{"compound": "Ga2At3", "space_group": "I41/amd", "system": "+0.75% biaxial strain in the (110) plane", "method": "TPSS", "remark": "doubtful", "density of states N(E) averaged over approximately E_F ± 0.2 eV [states/eV per atom]": 0.143}
{"compound": "PbVO2", "space_group": "R-3m", "system": "+3% uniaxial strain along [1-100], other dimensions held", "method": "r²SCAN", "density of states N(E) averaged over approximately E_F ± 0.2 eV [states/eV per atom]": 0.442, "mean magnitude of the group velocity on the Fermi surface [10⁵ m/s]": 3.575, "DOS spin polarization near E_F [%]": 83.26, "largest local spin magnetic moment μ_spin [μB]": 1.611, "σ (uniaxial, tension positive) [GPa]": 1.683}
{"compound": "Ti3Au", "space_group": "P4/mmm", "method": "HSE12s", "density of states N(E) averaged over approximately E_F ± 0.2 eV [states/eV per atom]": 0.574, "mean magnitude of the group velocity on the Fermi surface [10⁵ m/s]": 2.796}
{"compound": "VW", "space_group": "Fd-3m", "system": "+1.5% biaxial strain in the (111) plane, other dimensions held", "method": "GGA-PBEsol", "density of states N(E) averaged over approximately E_F ± 0.2 eV [states/eV per atom]": 0.923, "mean magnitude of the group velocity on the Fermi surface [10⁵ m/s]": 5.007, "elastic strain energy [meV atom⁻¹]": 11.25, "mean in-plane stress (negative in compression) [GPa]": 7.986}
{"compound": "WTiC", "space_group": "Cm", "method": "HSE", "density of states N(E) averaged over approximately E_F ± 0.2 eV [states/eV per atom]": 0.272}
{"compound": "B2 ZrCo", "space_group": "Pm-3m", "method": "GGA-PBEsol", "remark": "not the ground state", "density of states N(E) averaged over approximately E_F ± 0.2 eV [states/eV per atom]": 1.169, "mean magnitude of the group velocity on the Fermi surface [10⁵ m/s]": 3.793, "DOS spin polarization near E_F [%]": -10.91, "largest local spin magnetic moment μ_spin [μB]": 0.533}
{"compound": "Ga3NAs2", "space_group": "P3m1", "system": "+2.4% biaxial strain in the (10-10) plane, other dimensions held", "method": "rSCAN", "density of states N(E) averaged over approximately E_F ± 0.2 eV [states/eV per atom]": 0.087}
{"compound": "HfYN2", "space_group": "R-3m", "method": "DFT-LDA", "density of states N(E) averaged over approximately E_F ± 0.2 eV [states/eV per atom]": 0.213, "mean magnitude of the group velocity on the Fermi surface [10⁵ m/s]": 9.088}
{"compound": "GaAuLa4", "space_group": "P4/mmm", "method": "LDA (VWN)", "density of states N(E) averaged over approximately E_F ± 0.2 eV [states/eV per atom]": 1.209}
{"compound": "Ru3Si", "space_group": "Fm-3m", "method": "LAK", "density of states N(E) averaged over approximately E_F ± 0.2 eV [states/eV per atom]": 0.607, "mean magnitude of the group velocity on the Fermi surface [10⁵ m/s]": 2.803, "DOS spin polarization near E_F [%]": 72.11, "largest local spin magnetic moment μ_spin [μB]": 2.109}
{"compound": "Cu3Pt4", "space_group": "R3", "method": "vdW-DF-cx", "density of states N(E) averaged over approximately E_F ± 0.2 eV [states/eV per atom]": 0.814}
{"compound": "BiNbHf2", "space_group": "P4/mmm", "system": "on the lattice of Hf2NbSb", "method": "GGA-PBEsol", "density of states N(E) averaged over approximately E_F ± 0.2 eV [states/eV per atom]": 0.604, "mean magnitude of the group velocity on the Fermi surface [10⁵ m/s]": 4.547}
{"compound": "Rh3Ru3MoTa", "space_group": "P-6m2", "method": "r2SCAN+D3(BJ)", "density of states N(E) averaged over approximately E_F ± 0.2 eV [states/eV per atom]": 0.747}
{"compound": "Pd5Mg", "space_group": "Cmmm", "system": "-1.2% biaxial strain in the (001) plane", "method": "HISS", "density of states N(E) averaged over approximately E_F ± 0.2 eV [states/eV per atom]": 0.495, "elastic strain energy [meV atom⁻¹]": 1.340, "mean in-plane stress (negative in compression) [GPa]": -1.143}
{"compound": "HfSb2", "space_group": "P4/nmm", "system": "+4.5% shear strain between [110] and [001]", "method": "r²SCAN", "density of states N(E) averaged over approximately E_F ± 0.2 eV [states/eV per atom]": 0.324, "elastic strain energy [meV atom⁻¹]": 3.742, "shear stress [GPa]": 1.181}
{"compound": "AgTi2", "space_group": "I4/mmm", "system": "-0.5% uniaxial strain along [001]", "method": "TM", "density of states N(E) averaged over approximately E_F ± 0.2 eV [states/eV per atom]": 0.607, "mean magnitude of the group velocity on the Fermi surface [10⁵ m/s]": 3.536}
{"compound": "Ti2AgPdGa2", "space_group": "P-6m2", "method": "GGA-PBEsol", "density of states N(E) averaged over approximately E_F ± 0.2 eV [states/eV per atom]": 0.750, "modulus of rigidity (Hill average) [GPa]": 59.07, "isotropic Young's modulus in the Voigt–Reuss–Hill (VRH) scheme [GPa]": 155.7, "stiffness matrix element C11 [GPa]": 261.8, "stiffness matrix element C12 [GPa]": 115.0, "stiffness matrix element C13 [GPa]": 84.46}
{"compound": "Zr5Ta3", "space_group": "P4/mmm", "system": "on the lattice of Ta3Nb5", "method": "r²SCAN", "density of states N(E) averaged over approximately E_F ± 0.2 eV [states/eV per atom]": 1.470}
{"compound": "YAl2", "space_group": "I4/mmm", "method": "GGA-PBEsol", "density of states N(E) averaged over approximately E_F ± 0.2 eV [states/eV per atom]": 0.690, "mean magnitude of the group velocity on the Fermi surface [10⁵ m/s]": 5.284, "directionally averaged bare plasma frequency [eV]": 6.071, "ω_p (basal plane) [eV]": 6.913, "(ρλ)_avg over directions [10⁻¹⁶ Ω m²]": 10.34, "basal-plane resistivity scaling figure of merit (ρ_0λ) [10⁻¹⁶ Ω m²]": 8.489}
{"compound": "GaNb", "space_group": "Cmcm", "method": "HSEsol", "density of states N(E) averaged over approximately E_F ± 0.2 eV [states/eV per atom]": 0.185, "mean magnitude of the group velocity on the Fermi surface [10⁵ m/s]": 5.107, "modulus of rigidity (Hill average) [GPa]": 82.26, "isotropic Young's modulus in the Voigt–Reuss–Hill (VRH) scheme [GPa]": 214.4, "isotropic Poisson ratio (VRH)": 0.303, "aggregate compressional wave velocity V_P [km s⁻¹]": 5.877}
{"compound": "NiAs-type BiRh", "method": "HSE", "density of states N(E) averaged over approximately E_F ± 0.2 eV [states/eV per atom]": 0.417, "mean magnitude of the group velocity on the Fermi surface [10⁵ m/s]": 9.052}
{"compound": "AlAuBaGe2", "space_group": "I4mm", "method": "OFR2", "density of states N(E) averaged over approximately E_F ± 0.2 eV [states/eV per atom]": 0.344}
{"compound": "PtPdZr4", "space_group": "P4/mmm", "method": "optB88-vdW", "density of states N(E) averaged over approximately E_F ± 0.2 eV [states/eV per atom]": 0.619}
{"compound": "Ba4SbP", "space_group": "P4/mmm", "system": "on the lattice of Ba4AsP", "method": "GAM", "density of states N(E) averaged over approximately E_F ± 0.2 eV [states/eV per atom]": 0.507}